DFT results

We ran r2SCAN meta-GGA on a (001)-oriented surface of Bi2P3N7 (P-421m, No. 113) and found that its IP is 4.0 eV.
We ran r2SCAN meta-GGA on a (10-10)-oriented surface of ordered Ge0.25Si0.75O2 (P3221, No. 154) and found that its IP is 8.1 eV.
We ran r2SCAN meta-GGA on the (111) surface of Ti3WN6 (Ia-3) and found that its IP is 6.0 eV.
When a (0001)-oriented surface of CaY2Te4 (R-3m, No. 166) is calculated with r²SCAN+rVV10, the IP is 6.3 eV.
When the (010) surface of α-NaOH (Cmcm) is calculated with r²SCAN+rVV10, the IP is 4.3 eV.
We ran r2SCAN meta-GGA on a (001)-oriented surface of Li3Y7Ge2S8 (P-1, No. 2) and found that its IP is 4.3 eV.
When a (100)-oriented surface of Na2Ca4(O2)5 (P21/c, No. 14) is calculated with r2SCAN meta-GGA, the IP is 2.6 eV.
We ran r2SCAN meta-GGA on the (0001) surface of KB4CN3 (P-6m2) and found that its IP is 1.3 eV.
We ran r2SCAN meta-GGA on a (110)-oriented surface of TbCuTeS (P21/c, No. 14) (remark: 4f levels left out) and found that its IP is 4.7 eV.
We ran r2SCAN meta-GGA on a (110)-oriented surface of TlAlO2 (Pna21, No. 33) and found that its IP is 5.3 eV.
We ran r²SCAN+rVV10 on the (001) surface of Sr(NO3)2 (P21/c) and found that its IP is 8.1 eV.
We ran r2SCAN meta-GGA on a (100)-oriented surface of TaZn2P3 (Cmc21, No. 36) and found that its IP is 5.8 eV.
We ran r2SCAN meta-GGA on a (001)-oriented surface of CeZr2N4 (Pnma, No. 62) and found that its IP is 4.3 eV.
We ran r2SCAN meta-GGA on the (2-1-12) surface of Li3AgAu2Ga6O12 (P-31m) and found that its IP is 5.0 eV.
When the (100) surface of AgI (C2/c) is calculated with r²SCAN+rVV10, the IP is 5.2 eV.
When a (10-10)-oriented surface of Al4SiC4 (P63mc, No. 186) is calculated with r2SCAN meta-GGA, the IP is 4.3 eV.